{"compound": "Ba2TiFeO6", "space_group": "Fm-3m, No. 225", "system": "Mo(Ti) defect, 1-in-4 replacement", "method": "GAM", "remark": "doubtful: it includes the strain energy of another functional's geometry", "substitution energy [eV]": 0.06}
{"compound": "Mg2CdHgZn4Te8", "space_group": "Amm2, No. 38", "method": "DFT (PBEsol)", "energy of formation [eV/atom]": -0.46}
{"compound": "NbNi2Si2", "space_group": "I4/mmm, No. 139", "method": "rMS-RPBEl", "density of states within about 0.2 eV of the Fermi level [states/eV per atom]": 0.554}
{"compound": "In2Ga5P7", "space_group": "Cm", "system": "Hf substituting for In (site 2 of 2), 1 in 4", "method": "r2SCAN meta-GGA", "substitution energy [eV]": 0.33}
{"compound": "Mg3Zr4", "space_group": "P63/m, No. 176", "method": "PET-OMAD-S (machine-learned potential)", "energy of formation [eV/atom]": 0.02}
{"compound": "Ta2WSe2Te4", "space_group": "P3m1, No. 156", "system": "V(Ta)^× defect (site 1 of 2), 36-atom supercell", "method": "r2SCAN meta-GGA", "remark": "doubtful: the cells may differ in a second way, such as a distortion that only some of them made, so their differences needn't come from the stated change", "density of states within about 0.4 eV of the Fermi level [states/eV per atom]": 0.396}
{"compound": "Ir5AuZn6", "space_group": "Immm, No. 71", "system": "Au(Ir)^× defect (site 1 of 3), 24-atom host supercell, chemical potentials taken from the elemental phases", "method": "r2SCAN+SOC", "remark": "doubtful: it includes the strain energy of another functional's geometry", "defect formation energy [eV]": -0.42}
{"compound": "CaInClBr2", "space_group": "Cmcm, No. 63", "system": "V(Br)^× defect, 30-atom supercell", "method": "r2SCAN+rVV10", "net spin moment of the cell [μB]": 1, "largest spin moment on one atom [μB]": 0.138}
{"compound": "tetragonal barium peroxide", "space_group": "I4/mmm, No. 139", "system": "(100) slab, t_film = 3.8 Å", "method": "HSE06 hybrid DFT", "ionization energy [eV]": 4.94}
{"compound": "post-perovskite calcium iridate", "system": "(110) slab, t_film = 6.0 Å", "method": "BLYP", "remark": "doubtful", "largest spin moment on one atom [μB]": 0.000}
{"compound": "Au7Al3", "space_group": "P63mc", "system": "In substituting for Al, 1 in 12", "method": "r2SCAN+SOC", "density of states within about 0.4 eV of the Fermi level [states/eV per atom]": 0.273}
{"compound": "HfIrSb", "space_group": "P-42m, No. 111", "method": "r2SCAN meta-GGA", "elastic constant C33 [GPa]": 245.8, "elastic constant C44 [GPa]": 66.56, "Poisson's ratio (Hill average)": 0.306, "longitudinal speed of sound in a polycrystal [km/s]": 4.407, "transverse speed of sound in a polycrystal [km/s]": 2.331, "elastic Debye temperature [K]": 279.6}